1. bare TiN(100), surface Ti atom (bonded to 5 N, and to Cl of the adsorbate; 0.1 Å above the adsorbate-free surface's top heavy atom) beside the adsorbed product of the step TaCl5 → TaCl4* + Cl*, coverage 0.86 per nm²: RPBE ΔSCF on r2SCAN+rVV10 geometries (remark: its lab check passed, but had no case like this; its calibration, in a metal, may not carry over; the product may have lower forms) core-level Ti 2p3/2 binding energy (from the Fermi level, calibrated to one measured line) 455.21 eV
2. F_i in a-InGaZnO4, charge -1, as a fluoride ion, with F bonded to Ga at 1.94 Å, Zn at 2.00 Å: r2SCAN meta-GGA (remark: a learned potential made the glass) highest harmonic wavenumber of the defect's atoms, with the host held 446 cm-1, Bader charge of that F -0.80 e
3. RhH(PF3)4 adsorbed on Rh(111) precovered with 5.7 NH per nm², 1.57 nm² cell: r2SCAN+rVV10//rev-vdW-DF2 (remark: the same calculation in rev-vdW-DF2 missed its lab check on clean surfaces; an adsorbed state may be short-lived; the slab's lower magnetic state isn't used; it binds differently on the clean surface) change in adsorption energy from the clean surface (positive if weaker) 0.18 eV
4. bare monoclinic HfO2(001), O atom (bonded to H and O, and to Hf of the surface) of intact adsorbed H2O2, coverage 0.95 per nm²: PBEsol ΔSCF on r2SCAN+rVV10 geometries (remark: not checked against measurements; the surface is metastable, as it has a lower form; at best metastable, as a reacted form is lower; a bond of the surface opens; less sure, as electrons probably drifted into a level that the hole pulls down) core-level O 1s binding-energy shift (relative to O bonded to H and O in gaseous H2O2) 0.16 eV
5. bixbyite In2O3 (space group Ia-3), nearest-neighbor Ga_In–N_O pair, charge 0, spin 1/2, on the In site with 6 O at a mean 2.19 Å, about C1 symmetry, nucleus: O with 4 In at 2.15 to 2.22 Å, 2.88 Å from the atom with the most spin: PBEsol on HSE06 geometries isotropic ¹⁷O hyperfine coupling a -5.13 MHz, axial ¹⁷O hyperfine coupling b (A∥ = a + 2b) -7.33 MHz, quadrupole coupling eQVzz/h of ¹⁷O 0.86 MHz, net spin on the atom (in its Voronoi cell) 0.043 electrons
6. H-passivated Si(100)-(2×1), each dimer atom bonded to one H, reaction Si-H* + Mn(iPr-amd)2 → Si-Mn(iPr-amd)* + HiPr-amd (ligand exchange on a hydrogen-ended surface; iPr-amd = N,N'-diisopropylacetamidinato), 1.18 nm² cell: rev-vdW-DF2//r2SCAN+rVV10 (remark: not checked against measurements) adsorption energy before reaction (negative if bound) -0.70 eV, reaction energy (from the separated reactants to the separated products) 0.46 eV, reaction energy (from the separated reactants to the separated products, at the best site found) 0.26 eV, reaction energy (from the separated reactants to the adsorbed products, before desorption) -1.02 eV, desorption energy of the gaseous product 1.48 eV
7. the reaction MoF5* + SiI3* → MoF4* + SiFI3* on Mo/Si-terminated tetragonal MoSi2(110): rev-vdW-DF2 (remark: this method missed its lab check; only an estimate, as no saddle converged; further bonds break past the saddle) activation barrier from the separately adsorbed reactants 0.83 eV
8. free-standing (101) slab of polar orthorhombic (Pca21) Hf0.5Zr0.5O2 with 8 cation layers, polar axis c, Hf and Zr in alternate planes, with 1 × (O replaced by NH) on each face per 37 Å² cell: HSE06 on r2SCAN+rVV10 geometries (remark: not checked against measurements; the bare film is only metastable; it may have no barrier to the lower form; sensitive to the arrangement of H; only metastable) change in ionisation energy from the bare film (from the bulk band edge, mean of both faces) -0.49 eV
9. first intermediate of Si–Ge bond scission in Si(OH)3-GeH3 (SiGe cluster model) by aqueous NH2O⁻, 3 further explicit waters, etchant at 1 mol/L, associative path; at this point: adduct: ωB97M-V/SMD//B3LYP-D4 Si-Ge Wiberg bond order (bond to the leaving group) 0.81, intrinsic atomic orbital charge on the central Si 1.56 e, intrinsic atomic orbital charge on the leaving Ge 0.07 e
10. wurtzite AlN, point defect Re_Al, net spin 0 μB at charge 0 and 1 μB at charge -1, in a metastable form at charge -1: r2SCAN meta-GGA (remark: this method missed its lab check) transition level above valence band (0/-1) 4.06 eV, transition level below conduction band (0/-1) 0.85 eV
11. amorphous In-Ga-Zn-O (In:Ga:Zn = 1:3:6), Zn atom (with a share of the trapped electrons; neighbours O at 1.97, 2.06 and 2.17 Å; nearest metal Zn at 2.51 Å; 3.75 Å from the defect) at interstitial H (charge -1; as a hydroxyl; nearest metals Zn at 2.3 Å, Zn at 2.3 Å, Zn at 2.6 Å, Zn at 2.7 Å and In at 2.8 Å): LAK on r2SCAN geometries (remark: such values missed their lab check; a learned potential made the glass; metals trap two of the electrons, and in HSE06 such forms are almost never as stable as charge +1; the sign means little, as η is near 1) quadrupole coupling C_Q of ⁶⁷Zn 27.2 MHz, field-gradient asymmetry η 0.93
12. Os2Al3 (space group I4/mmm), free-standing 2.12 nm thick (001) film, 15 atomic layers, both faces Al-terminated and cut 1.26 Å above the next Os layer: RPBE on rescaled r2SCAN geometries (remark: this method missed its lab check on elements' work functions) work function 3.17 eV